When a strontium-on-barium substitution (site 2 of 2) in Ba3Cu4P4 (P-3m1) (substitution level 1/9) is calculated with SevenNet-0 (machine-learned potential), the substitution energy is -0.12 eV.
When a potassium-on-calcium substitution in CaRu2P2 (I4/mmm) (substitution level 1/5) is calculated with DFT-PBEsol, the substitution energy is 2.22 eV.
When a nitrogen-on-oxygen substitution (site 2 of 3) in Sr2MnGe2O7 (P-42_1m) (substitution level 1/28) is calculated with DFT-PBEsol, the substitution energy is 3.99 eV.
We ran optB88-vdW on Nb substituting for Hf in Ba2LaHfO6 (C2/m) (1 in 4) (remark: doubtful: it includes the strain energy of another functional's geometry) and found that its substitution energy is 0.20 eV.
We ran PET-OMat-S (machine-learned potential) on a tin-on-lead substitution in BaCaPb (Pnma) (substitution level 1/8) and found that its substitution energy is -0.26 eV.
We ran DFT-r2SCAN on a cobalt-on-zinc substitution in zinc telluride (P6_422) (substitution level 1/12) and found that its substitution energy is 1.13 eV.
When a manganese-on-germanium substitution in L12 Fe3Ge (substitution level 1/8) is calculated with DFT-r2SCAN (remark: doubtful: the run may have ended in a false, metastable or unconverged electronic or spin state), the substitution energy is 1.04 eV.
We ran optB88-vdW on a silicon-on-arsenic substitution (site 2 of 2) in ordered InP0.25As0.5Sb0.25 (I-4) (substitution level 1/8) (remark: doubtful: it includes the strain energy of another functional's geometry) and found that its substitution energy is 1.35 eV.
When a chromium-on-calcium substitution in alpha-calcium difluoride (substitution level 1/8) is calculated with DFT-HSE06, the substitution energy is 4.48 eV.
We ran DFT-r2SCAN on a tungsten-on-molybdenum substitution in beta-hafnium molybdate (substitution level 1/8) (remark: doubtful: the cell isn't fully relaxed) and found that its substitution energy is -0.75 eV.
When a magnesium-on-scandium substitution in discandium carbide (P-3m1) (substitution level 1/18) is calculated with MS1 (remark: doubtful: it includes the strain energy of another functional's geometry), the substitution energy is 0.91 eV.
We ran r2SCAN+SOC on a calcium-on-scandium substitution (site 1 of 2) in Sc2GaAl3N6 (P4mm) (substitution level 1/8) and found that its substitution energy is 4.48 eV.
We ran DFT (LDA) on a barium-on-potassium substitution in KYRuH6 (F-43m) (substitution level 1/8) (remark: doubtful: it includes the strain energy of another functional's geometry) and found that its substitution energy is -0.24 eV.
We ran DFT-r2SCAN on a lanthanum-on-barium substitution in Ba2Nb5O9 (P4/mmm) (substitution level 1/4) and found that its substitution energy is 0.42 eV.
When a vanadium-on-nickel substitution in FePt2Ni (P4/mmm) (substitution level 1/8) is calculated with PET-OMat-S (machine-learned potential), the substitution energy is -0.92 eV.
When a mercury-on-boron substitution (site 3 of 3) in BeB2C2 (Pmmn) (substitution level 1/16) is calculated with DFT-r2SCAN, the substitution energy is 8.56 eV.
We ran DFT-HSE06 on In substituting for Zn in Rh4ZnGe2 (P4/mmm) (1 in 4) and found that its substitution energy is 1.03 eV.
We ran rVV10 on C substituting for S (site 3 of 3) in Ta2PdS6 (C2/m) (1 in 18) and found that its substitution energy is 3.92 eV.
We ran DFT-r2SCAN on Tl substituting for Sn (2-fold site) in Sn2InSbSe5 (P21) (1 in 8) (remark: doubtful: it includes the strain energy of another functional's geometry) and found that its substitution energy is 0.07 eV.
We ran DFT (LDA) on a tin-on-germanium substitution in GeSi11 (R3) (substitution level 1/4) (remark: doubtful: it includes the strain energy of another functional's geometry) and found that its substitution energy is 0.45 eV.
We ran r2SCAN-L on a bismuth-on-tin substitution (7-fold site) in Ru3Sn7 (Im-3m) (substitution level 1/28) (remark: doubtful: it includes the strain energy of another functional's geometry) and found that its substitution energy is 0.32 eV.
We ran PET-OMat-S+D3(BJ) (machine-learned potential) on a lead-on-gallium substitution (4-fold site) in KGa3 (F222) (substitution level 1/18) and found that its substitution energy is 0.87 eV.
When a rubidium-on-barium substitution in LiBaAs (P-6m2) (substitution level 1/8) is calculated with r2SCAN+D3(BJ), the substitution energy is 2.32 eV.
We ran BEEF-vdW on a silver-on-palladium substitution (5-fold site) in La2Pd3ZnSn4 (C222) (substitution level 1/9) and found that its substitution energy is 1.17 eV.